{"formula": "Hf2 Sc1 Sn1", "sg": "P4/mmm, No. 123", "case": "spin-orbit: if heavy", "xc": "Eliashberg theory (on r2SCAN's linear response, with PBEsol's spin-orbit correction)", "clean-limit coherence length (r2SCAN, with any SOC correction) [nm]": 121, "relative spread of the superconducting gap over the Fermi surface (r2SCAN, with any SOC correction) [%]": 34, "λ⟨ω²⟩ (r2SCAN, with any SOC correction) [meV²]": 125}
{"formula": "Se2 Ta5", "sg": "I4/mmm, No. 139", "xc": "Eliashberg theory (on r2SCAN's linear response, with PBEsol's spin-orbit correction)", "clean-limit coherence length (r2SCAN, with any SOC correction) [nm]": 58, "λ⟨ω²⟩ (r2SCAN, with any SOC correction) [meV²]": 154, "logarithmic average phonon frequency ω_log in r2SCAN, including any spin-orbit correction [meV]": 11.9}
{"formula": "L12 LaSn3", "sg": "Pm-3m", "xc": "Eliashberg theory (on r2SCAN's linear response, with PBEsol's spin-orbit correction)", "clean-limit coherence length (r2SCAN, with any SOC correction) [nm]": 85, "twice the first moment of the Eliashberg function α²F(ω) [meV²]": 89.9, "logarithmic average phonon frequency ω_log in r2SCAN, including any spin-orbit correction [meV]": 7.7}
{"formula": "Cu1 Ir2 Si3 Sr2", "sg": "Amm2, No. 38", "case": "spin-orbit: if heavy", "xc": "Eliashberg theory (on r2SCAN's linear response, with PBEsol's spin-orbit correction)", "clean-limit coherence length (r2SCAN, with any SOC correction) [nm]": 2192, "λ⟨ω²⟩ (r2SCAN, with any SOC correction) [meV²]": 187}
{"formula": "Hf3 O1 Sc1", "sg": "Pm-3m, No. 221", "xc": "Eliashberg theory (on r2SCAN's linear response, with PBEsol's spin-orbit correction)", "clean-limit coherence length (r2SCAN, with any SOC correction) [nm]": 70, "λ⟨ω²⟩ (r2SCAN, with any SOC correction) [meV²]": 235, "logarithmic average phonon frequency ω_log in r2SCAN, including any spin-orbit correction [meV]": 14.2}
{"formula": "face-centered cubic Pb", "case": "spin-orbit: if heavy", "xc": "Eliashberg theory (on r2SCAN's linear response, with PBEsol's spin-orbit correction)", "clean-limit coherence length (r2SCAN, with any SOC correction) [nm]": 44, "relative spread of the superconducting gap over the Fermi surface (r2SCAN, with any SOC correction) [%]": 20, "λ⟨ω²⟩ (r2SCAN, with any SOC correction) [meV²]": 52}
{"formula": "CdI2-type PdTe2", "xc": "Eliashberg theory (on r2SCAN's linear response, with PBEsol's spin-orbit correction)", "clean-limit coherence length (r2SCAN, with any SOC correction) [nm]": 528, "λ⟨ω²⟩ (r2SCAN, with any SOC correction) [meV²]": 77, "logarithmic average phonon frequency ω_log in r2SCAN, including any spin-orbit correction [meV]": 9.8}
{"formula": "C5 Ta2 Zr3", "sg": "R-3m, No. 166", "xc": "Eliashberg theory (on r2SCAN's linear response, with PBEsol's spin-orbit correction)", "clean-limit coherence length (r2SCAN, with any SOC correction) [nm]": 160, "λ⟨ω²⟩ (r2SCAN, with any SOC correction) [meV²]": 1209, "logarithmic average phonon frequency ω_log in r2SCAN, including any spin-orbit correction [meV]": 30.4}